| Compound | Symmetry | System | Theory | Result | lab value |
|---|---|---|---|---|---|
| monoclinic PtVTe<sub>4</sub> | P2/m, No. 10 | - | PBE | near-Fermi-level density of states (DOS, window half-width ≈ 0.2 eV) 0.588 states/eV per atom; spin polarisation in the vicinity of the Fermi level 46.14 %; highest spin magnetic moment among all atomic sites 1.535 μB | - |
| hexagonal Au<sub>10</sub>SrBa | P6/mmm, No. 191 | +0.8% [0001] uniaxial strain | PBEsol+D3(BJ) | near-Fermi-level density of states (DOS, window half-width ≈ 0.4 eV) 0.362 states/eV per atom | - |
| cubic Cr<sub>4</sub>AlAuS<sub>8</sub> | F-43m, No. 216 | nonmagnetic calculation | PBE | average volume per atom 17 Å^3/atom | - |
| HgAsSe2 | R-3m | - | r2SCAN+rVV10 | calculated band gap 0.0 eV | - |
| monoclinic Rb<sub>2</sub>O<sub>6</sub>BrCl | Cm, No. 8 | - | PBE | average electron effective mass 0.92 m₀ | - |
| zincblende SiGe | F-43m, No. 216 | - | HSE06@PBE | calculated band gap 1.1 eV | Si0.5Ge0.5 (alloy, amorphous): optical gap = 1.43 eV (film, hydrogenated a-Si,Ge:H, about 50 at.% Ge, magnetron sputtered, Tauc plot) |
| brookite TiO2 | Pbca | +1.6% biaxial strain in the (010) plane | optB88-vdW | calculated minimum vertical band gap 2.355 eV | unstrained TiO2 (brookite, Pbca): band gap = 3.2 eV (direct) |
| tetragonal AlIn<sub>2</sub>As<sub>3</sub> | I-4m2, No. 119 | under biaxial strain of -2.4% in the (110) plane | PBE | min. optical phonon freq. at Γ (imag. as negative) 48.16 cm^-1 | - |
| trigonal Zn<sub>3</sub>HgS<sub>3</sub>Se | P3m1, No. 156 | - | optB88-vdW | calculated band gap 1.0 eV | - |
| cubic RbI | Pm-3m, No. 221 | in the unit cell of KI | GW (G0W0 from PBEsol) | calculated minimum vertical band gap 5.884 eV | unstrained RbI (rocksalt, Fm-3m): band gap = 6.1 eV |
| TiS2 | - | sheet | HSE06 | ionization energy 6.0 eV | - |
| InAlP2 | P3m1 | +1% biaxial strain in the (0001) plane, other dimensions held | PBE | min. optical phonon freq. at Γ (imag. as negative) 48.21 cm^-1 | - |